Task: estimate the HSE06 (partly with r²SCAN force constants) + T-matrix and Boltzmann transport result for Sb on Si's site in 4H-SiC (space group P63mc) (4H polytype, hexagonal (h) Si site, charge +1, no free-carrier scattering, averaged over directions) (remark: the same calculation in r2SCAN missed its lab check on dopants that give free carriers; the defect's scattering is probably a little low; rough, as it's largely extrapolated to long waves; from a small supercell, whose images affect the defect strongly).
Answer: lattice thermal conductivity κ_L (300 K, 1e21 defects/cm³) 60.8 W/m·K